Simulation summary

| Formula | System | Theory | Remark | Result |
|---|---|---|---|---|
| SiBr2Cl* dissociation to SiBrCl* + Br* over the hexagonal MoSi2(10-11) surface with Si termination | - | optB88-vdW//rev-vdW-DF2 | not checked against measurements; the surface itself rearranges | reaction energy (each species adsorbed separately) -0.91 eV |
| the reaction CH3NH* → CH2NH* + H* on Mo/N-terminated β-Mo2N(001) | - | r²SCAN+rVV10//rev-vdW-DF2 | not checked against measurements | reaction energy (each species adsorbed separately) -0.38 eV |
| reaction Al(CH3CH(CH2)CH3)3* + ScCp2Cl* → Al(CH3CH(CH2)CH3)3Cl* + ScCp2* on Al/Sc-terminated Al3Sc(111) | - | rev-vdW-DF2 | this method puts whole depositions too far uphill | reaction energy (each species adsorbed separately) 0.41 eV |
| surface step H2* + Cl* → HCl* + H* over Al/Ni-terminated NiAl(110) | - | optB88-vdW//rev-vdW-DF2 | not checked against measurements | reaction energy (each species adsorbed separately) 0.62 eV |
| Pt(111) with its terrace covered by 0.9 F per nm² | etch step *PtF4 + *F → PtF5(g) (the Pt is an adatom, and takes F from the terrace), 1.07 nm^2 surface supercell | rev-vdW-DF2//r²SCAN+rVV10 | not checked against measurements; its electronic state is in doubt; the initial surface has a lower form; the open-shell product is less sure | reaction energy (to the separated products) 3.56 eV |
| H-terminated Si(100)-(2×1) (one H per dimer atom) | etch step (*Si)2(*SiH)SiH + I(g) → (*Si)2(*SiH)Si• + HI(g) (I• taking H), supercell cross-section 1.18 nm² | rev-vdW-DF2//r²SCAN+rVV10 | not checked against measurements; without the halogen atom's spin-orbit coupling | reaction energy (from the separated reactants to the separated products) 0.03 eV |
| reaction Ru(Cp)* → Ru(cyclo[CCHCHCHCH])* + H* on Al-terminated RuAl(100) | - | optB88-vdW//rev-vdW-DF2 | this method puts whole depositions too far uphill | reaction energy (each species adsorbed separately) 0.96 eV |
| bare amorphous HfO2 | reaction MoCl5 → MoCl4* + Cl* at a full inhibitor layer of aniline (bound by aniline → C6H6N* + H*; 1.7 per nm²), less one molecule per cell,, 1.19 nm² cell | optB88-vdW//r²SCAN+rVV10 | not checked against measurements; one patch of a glass that a learned potential made; the reference layer relaxed to a lower form | reaction energy (from the separated reactants to the adsorbed products) -2.80 eV |
| dried amorphous SiO2, with strained, exposed Si and 1.4 free OH per nm² | reaction SiCl4 → SiCl3* + Cl* (opening one of the surface's Si-O bonds), 1.45 nm² cell | ωB97M-V//r²SCAN+rVV10 | not checked against measurements; one patch of a glass that a learned potential made; the slab has a lower form | reaction energy (from the separated reactants to the adsorbed products) -1.44 eV |
| the reaction Al(CH3)2F* → Al(CH3)2* + F* on Al/Ir-terminated IrAl(110) | - | rev-vdW-DF2 | this method puts whole depositions too far uphill | reaction energy (each species adsorbed separately) 1.03 eV |
| Cu(C2H5)* → Cu(C2H4)* + H* on the Al-terminated θ-CuAl2(001) surface | - | RPBE//rev-vdW-DF2 | this method puts whole depositions too far uphill | reaction energy (each species adsorbed separately) 0.36 eV |
| fragmentation Ta(NH3)Br4(a) → TaBr4(a) + NH3(a) on (10-11)-oriented ε-TaN with nitrogen termination | - | rev-vdW-DF2 | this method puts whole depositions too far uphill | reaction energy (each species adsorbed separately) -0.99 eV |
| fluorinated α-Al2O3 (0001) surface with an F coverage of 15.3 nm⁻² | ligand transfer F* + BCl3 → Cl* + BFCl2, which hands Cl to a top Al atom (originally bonded to 3 O and 3 F; already with 2 Cl in place of as many F), 1.37 nm^2 surface supercell | rev-vdW-DF2//r²SCAN+rVV10 | not checked against measurements; a surface atom is also pulled from its site | reaction energy (from the separated reactants to the adsorbed products, before desorption) 0.82 eV |
| IrF6 + Si → IrF5 + SiF reaction with all species adsorbed on Ir(111) | - | optB88-vdW//rev-vdW-DF2 | this method puts whole depositions too far uphill | reaction energy (each species adsorbed separately) -2.60 eV |
| ring-opening reaction of cyclo[CH(O)CHCHCHCH]* to adsorbed CHCHCHCHCHO over Ru(0001) | - | optB88-vdW//rev-vdW-DF2 | not checked against measurements | reaction energy (each species adsorbed separately) -0.47 eV |
| reaction CHNH2* → NH2* + CH* on Si-terminated PtSi(011) (axes b < a < c) | - | rev-vdW-DF2 | not checked against measurements; the surface itself rearranges | reaction energy (each species adsorbed separately) -0.07 eV |
| the reaction Ru(EtCp)2* → Ru(EtCp)* + (EtCp)* on Ru/Si-terminated CsCl-type RuSi(110) | - | optB88-vdW//rev-vdW-DF2 | this method puts whole depositions too far uphill | reaction energy (each species adsorbed separately) -0.74 eV |
| the reaction Rh(acac)(CO)2* → Rh(acac)(CO)* + CO* on Al/Rh-terminated RhAl(110) | acac: acetylacetonate | RPBE//rev-vdW-DF2 | this method puts whole depositions too far uphill | reaction energy (each species adsorbed separately) -1.01 eV |
| surface reaction CoH(ads) → Co(ads) + H(ads) on Co/Si-terminated CoSi(100) | - | rev-vdW-DF2 | this method puts whole depositions too far uphill | reaction energy (each species adsorbed separately) 0.42 eV |
| Ge monolayer on Si(001)-(2×1), bare except at the reaction site | reaction AsH2* → AsH* + H* (decomposition of an adsorbed fragment; the group's H moves to a surface Ge atom that is three or more bonds from its site, and its As atom bonds to a surface Ge atom that is two bonds from its site) at the two atoms of one dimer (Ge-AsH2 and Ge-H), periodic surface cell, 2.36 nm² | HSE06-D3(BJ)//r²SCAN+rVV10 | not checked against measurements | reaction energy (to the product, at the best site found) -0.31 eV |
| *CH3CHC(O)CHCHCCH → *CH2CHC(O)CHCHCCH + *H over Mo(110) | - | RPBE//rev-vdW-DF2 | not checked against measurements | reaction energy (each species adsorbed separately) -0.38 eV |
| organosilicate glass (SiCOH) with CH3/Si = 2/3 (Si27C18O45H54 model) | reaction Si-CH3 + HCl → Si-Cl + CH4 of one molecule with one Si-CH3 bond, one bond chosen for a low TS, 1.84 Å long, coordination 3 O + 1 C at the attacked Si and 3 H + 1 Si at the leaving C, angles to the bond at that C 109°, 112°, 112° | r²SCAN on r²SCAN+rVV10 geometries | the same calculation in r2SCAN+rVV10 missed its lab check on reaction energies; the glass is a bond-switching model | reaction energy (from the free gas and the empty glass, with the by-product removed to the gas, negative if favourable) -1.12 eV |
| surface reaction ZnCl(ads) + H(ads) → Zn(ads) + HCl(ads) on Cu(111) | - | RPBE//rev-vdW-DF2 | this method puts whole depositions too far uphill | reaction energy (each species adsorbed separately) 1.36 eV |
| β-phase Si3N4(0001) covered by 6.0 OH and 6.0 NH per nm² | reaction N-H* + Ru(EtCp)(NC4H4) → N-Ru(EtCp)* + pyrrole (Ru(EtCp)(NC4H4) = (ethylcyclopentadienyl)(pyrrolyl)ruthenium), simulation cell cross-section 1.50 nm² | ωB97M-V//r²SCAN+rVV10 | not checked against measurements; other bonds change too; the slab has a lower form | reaction energy (from the separated reactants to the adsorbed products) 0.30 eV; reaction energy (from the separated reactants to the separated products) 1.09 eV; desorption energy of the gaseous product 0.79 eV |